DFT results

Formula & System & Method & Remark & ¹⁷O QCC (C_Q) [MHz] & η$_Q$ \\
\hline
amorphous InGaZnO4 of low density (5.24 g/cm³) & O atom (bonded to 1 In, 1 Ga and 1 Zn; 3.90 Å from the defect) at an O vacancy holding one H (charge +1; as H on metal; the missing O was bonded to 2 In and 2 Zn; nearest metals Zn at 1.7 Å, In at 2.3 Å, Zn at 2.4 Å, In at 2.8 Å and Zn at 4.3 Å) & r2SCAN & such values missed their lab check; a learned potential made the glass; includes a lasting rearrangement of the glass; the sign means little, as η is near 1 & 5.26 & 0.90 \\